Simulation summary

| Crystal | Symmetry | Case | Functional | Remark | Result | measured |
|---|---|---|---|---|---|---|
| GaInSTe | #6 | - | GGA-PBE | doubtful | hole mass (harmonic mean over directions) 1.606 m_e | - |
| Y3Ga2N5 | C2/m | - | GGA-PBEsol | - | hole mass (harmonic mean over directions) 0.490 m_e | - |
| anatase-type O2Sn | - | - | GGA-PBE | doubtful | hole mass (harmonic mean over directions) 3.572 m_e | - |
| NaCl-type AgCl | - | (111) biaxial strain, ε = +0.8% | GGA-PBE | doubtful | hole mass (harmonic mean over directions) 0.729 m_e | - |
| Al2In3N6Y | #8 | - | PBE+D2 | - | hole mass (harmonic mean over directions) 1.174 m_e | - |
| N8Si3Zr3 | #166 | - | GGA-PBEsol | - | hole mass (harmonic mean over directions) 0.631 m_e | - |
| Al3As3Ga2P2 | #160 | [1-100] axis strained uniaxially by +3% | GGA-PBEsol | - | hole mass (harmonic mean over directions) 0.207 m_e; energy relative to the unstrained cell 6.857 meV/atom; uniaxial stress, positive in tension 3.427 GPa | - |
| As2Br2Na3P | #42 | - | GGA-PBEsol | doubtful | hole mass (harmonic mean over directions) 0.607 m_e | - |
| cubic CsSnBr3 | Pm-3m | +0.5% biaxial strain in the (110) plane | r²SCAN | - | hole mass (harmonic mean over directions) 0.067 m_e; energy relative to the unstrained cell 0.158 meV/atom; mean in-plane stress, positive in tension 0.177 GPa | - |
| Cu2CdSiSe4 | I-4 | +1% uniaxial strain along [001] | GGA-PBEsol | - | hole mass (harmonic mean over directions) 0.154 m_e; energy relative to the unstrained cell 0.279 meV/atom; uniaxial stress, positive in tension 0.431 GPa | - |
| Al2As2Ga2PSb | #40 | - | GGA-PBEsol | - | hole mass (harmonic mean over directions) 0.170 m_e; energy relative to the Fmm2 order 12.00 meV/atom | - |
| Si5Sn | #11 | (001) biaxial strain, ε = +1% | WC | doubtful: the gap is so narrow that the bands may be inverted | hole mass (harmonic mean over directions) 0.233 m_e | - |
| S4Se2Sn3 | - | isolated sheet | GGA-PBEsol | - | hole mass (harmonic mean over directions) 0.467 m_e | - |
| Ga5AlP3As3 | Cm | +2% uniaxial strain along [100] | GGA-PBEsol | - | hole mass (harmonic mean over directions) 0.159 m_e; energy relative to the unstrained cell 2.446 meV/atom; uniaxial stress, positive in tension 1.863 GPa | - |
| rhombohedral BaO3Ti | - | [0001] axis strained uniaxially by -3% | GGA-PBEsol | - | hole mass (harmonic mean over directions) 1.151 m_e; energy relative to the unstrained cell 10.10 meV/atom; uniaxial stress, positive in tension -8.315 GPa | - |
| Nb2O5 | #25 | - | LDA | - | hole mass (harmonic mean over directions) 1.932 m_e | - |
| N4SiZr2 | #74 | - | GGA-PBEsol | - | hole mass (harmonic mean over directions) 0.565 m_e | - |
| InN6Sc5 | #10 | [010] axis strained uniaxially by -2% | r²SCAN | - | hole mass (harmonic mean over directions) 0.438 m_e; energy relative to the unstrained cell 5.850 meV/atom; uniaxial stress, positive in tension -8.192 GPa | - |
| gamma-GaSe | #160 | - | PBE+D3(BJ) | - | hole mass (harmonic mean over directions) 0.205 m_e | GaSe (phase not stated): hole mass = 0.5 m_e (density-of-states, approximate value, p-type, Hall constant) |
| Pb2ZrTiO6 | P4/mmm | at 3 GPa | GGA-PBEsol | - | hole mass (harmonic mean over directions) 0.421 m_e | - |
| AlGa3N4 | #6 | (001) biaxial strain, ε = -2% | RPBE | - | hole mass (harmonic mean over directions) 0.575 m_e | - |
| Li2WO4 | Fd-3m | - | GGA-PBE | - | hole mass (harmonic mean over directions) 1.787 m_e | - |
| orthorhombic O3SnSr | #62 | [010] axis strained uniaxially by +1% | GGA-PBE | - | hole mass (harmonic mean over directions) 2.071 m_e; energy relative to the unstrained cell 0.717 meV/atom; uniaxial stress, positive in tension 1.770 GPa | - |
| HfO8Ti3 | #21 | - | LDA | doubtful | hole mass (harmonic mean over directions) 2.307 m_e | - |